TmBi2O4Cl (P4/mmm) was studied in GW (G0W0@r2SCAN) (remark: 4f levels left out), where its computed direct gap Eg^dir equals 3.15 eV, its quasiparticle residue at the top of the valence band equals 0.78, its quasiparticle renormalization factor Z at the CBM equals 0.83, its computed E_gap with SO coupling equals 2.80 eV and its computed lowest direct bandgap including spin-orbit interaction equals 3.00 eV.
Within HSE, CuRaP2O7 (P-1, triclinic) is found to have a computed direct gap Eg^dir of 4.37 eV and a computed E_gap with SO coupling of 4.32 eV.
PbCl2-type europous chloride was studied in HSE, where its computed direct gap Eg^dir equals 3.40 eV.
WO3 (tungstia) (Pm, monoclinic) was studied in HSE, where its computed direct gap Eg^dir equals 4.07 eV, its computed E_gap with SO coupling equals 3.93 eV and its computed lowest direct bandgap including spin-orbit interaction equals 3.96 eV. When WO3 (P21/c) is measured, the smallest direct gap is 3.5 eV (direct optical gap, photoelectrochemical). When WO3 (monoclinic) is measured, the band gap is 2.6 eV (approximate value).
Within r²SCAN, Sr3SeO6 (Cc, monoclinic) is found to have a computed direct gap Eg^dir of 3.24 eV.
Within HSE, Na3RhCl6 (trisodium hexachlororhodate) (P-31c, trigonal) is found to have a computed direct gap Eg^dir of 3.64 eV and a computed E_gap with SO coupling of 3.58 eV.
PCl6I (P-421m, tetragonal) was studied in r2SCAN+rVV10, where its computed direct gap Eg^dir equals 2.52 eV and its computed E_gap with SO coupling equals 2.22 eV.
Within HSE, C8H24Ge4MnN2S10 (I-4, tetragonal) is found to have a computed direct gap Eg^dir of 3.46 eV.
Within HSE, RuCuLiF6 (Pc, monoclinic) is found to have a computed direct gap Eg^dir of 2.17 eV.
Within HSE, Ca3SiO4Cl2 (P21/c, monoclinic) is found to have a computed direct gap Eg^dir of 6.29 eV and a computed E_gap with SO coupling of 6.28 eV.
CuTi2O10P2 (P21/c, monoclinic) was studied in HSE, where its computed direct gap Eg^dir equals 3.96 eV.
Within r2SCAN+rVV10, Au2Cs3Br11 (P21/c, monoclinic) is found to have a computed direct gap Eg^dir of 1.47 eV and a computed E_gap with SO coupling of 1.35 eV.
Tl4NaBr5 (Immm, orthorhombic) was studied in HSE, where its computed direct gap Eg^dir equals 3.01 eV, its computed E_gap with SO coupling equals 2.50 eV and its computed lowest direct bandgap including spin-orbit interaction equals 2.78 eV.
Within HSE, TaSeAt (F-43m, cubic) is found to have a computed direct gap Eg^dir of 0.58 eV.
SnRhCrO6 (P42nm, tetragonal) was studied in HSE, where its computed direct gap Eg^dir equals 0.18 eV.
Within HSE, NbCs2Se2S (C2/m, monoclinic) is found to have a computed direct gap Eg^dir of 2.07 eV and a computed E_gap with SO coupling of 1.83 eV.
U2CoO6 (P321, trigonal) was studied in r2SCAN+U, where its computed direct gap Eg^dir equals 2.34 eV and its computed E_gap with SO coupling equals 1.96 eV.
Cs3Ac3USe8 (R-3m) was studied in r2SCAN+rVV10, where its computed direct gap Eg^dir equals 1.01 eV.
Within GW (G0W0@r2SCAN), calcium metagermanate wollastonite (P-1, triclinic) is found to have a computed direct gap Eg^dir of 6.73 eV, a quasiparticle residue at the top of the valence band of 0.78, a quasiparticle renormalization factor Z at the CBM of 0.85, a computed E_gap with SO coupling of 6.58 eV and a computed lowest direct bandgap including spin-orbit interaction of 6.73 eV.
TlF3 (thallic fluoride) (Im-3, cubic) was studied in HSE, where its computed direct gap Eg^dir equals 3.31 eV, its computed E_gap with SO coupling equals 3.25 eV and its computed lowest direct bandgap including spin-orbit interaction equals 3.27 eV.
MnBaCs2Br6 (Fm-3m, cubic) was studied in HSE, where its computed direct gap Eg^dir equals 5.05 eV.
Co9Cu3O16 (C222, orthorhombic) was studied in HSE, where its computed direct gap Eg^dir equals 2.47 eV.
Sb2O6S (P21212, orthorhombic) was studied in HSE, where its computed direct gap Eg^dir equals 5.35 eV, its computed E_gap with SO coupling equals 5.10 eV and its computed lowest direct bandgap including spin-orbit interaction equals 5.25 eV.
RbGdBeTe3 (Cmcm) was studied in HSE, where its computed direct gap Eg^dir equals 2.11 eV and its computed E_gap with SO coupling equals 1.77 eV.
CuYBaTe3 (P21/m, monoclinic) was studied in HSE, where its computed direct gap Eg^dir equals 1.02 eV, its computed E_gap with SO coupling equals 0.86 eV and its computed lowest direct bandgap including spin-orbit interaction equals 0.86 eV.
Within r2SCAN+rVV10, Li2CeSnCl8 (P-1) is found to have a computed direct gap Eg^dir of 0.49 eV and a computed E_gap with SO coupling of 0.40 eV.
Within HSE, Sr3Al2WO9 (P-3m1) is found to have a computed direct gap Eg^dir of 3.58 eV, a computed E_gap with SO coupling of 3.39 eV and a computed lowest direct bandgap including spin-orbit interaction of 3.48 eV.
Within r2SCAN+rVV10, MnFrSe2 (C2/c, monoclinic) is found to have a computed direct gap Eg^dir of 0.57 eV and a computed E_gap with SO coupling of 0.51 eV.
NpCaNa2Br8 (P2/m, monoclinic) was studied in r2SCAN+rVV10, where its computed direct gap Eg^dir equals 1.23 eV and its computed E_gap with SO coupling equals 1.32 eV.
Within HSE, CoAgKCl6 (C2, monoclinic) is found to have a computed direct gap Eg^dir of 1.36 eV.
Within HSE, GaLiH3 (P21/c, monoclinic) is found to have a computed direct gap Eg^dir of 4.65 eV and a computed E_gap with SO coupling of 3.96 eV.
Na3AsSe3 (P213, cubic) was studied in HSE, where its computed direct gap Eg^dir equals 2.89 eV and its computed E_gap with SO coupling equals 2.76 eV.